Computed values

CdI2O6 [P212121], sheet, 2 layers
functional: PBE+D3(BJ)
average distance from each atom to its closest neighbor: 1.899 Å
thickness excluding van der Waals radii: 16.15 Å
mean layer spacing: 8.664 Å

orthorhombic lithium magnesium nitride, (001) surface, 7.5 Å slab
functional: DFT-PBEsol
average distance from each atom to its closest neighbor: 1.980 Å
extent of the slab's atomic coordinates along the surface normal: 6.767 Å
shortest interatomic distance: 1.831 Å